Calculated properties

crystal & space group & theory & remark & highest zone-center phonon frequency [cm⁻¹] \\
\hline
GeSbAs2 & Cm & PET-OMAD-S (machine-learned potential) & without LO-TO splitting & 203 \\